Computed values

a short-circuited Pt(111)/wurtzite Al₀.₆₇Sc₀.₃₃N(0001)/Pt(111) capacitor (8 cation planes thick, ordered alloy with zigzag chains of the rarer cation, at +1% biaxial strain, fcc Pt strained to fit the film, abrupt single-domain model, at the interface that the polarization points away from) was studied in r2SCAN+rVV10 (remark: not checked against measurements), where its number of contacts per unit area between film Al and electrode Pt atoms equals 21.3 per nm², its closest Al(film)···Pt(electrode) contact equals 3.01 Å and its mean interfacial bond length between film Al and electrode Pt equals 3.04 Å.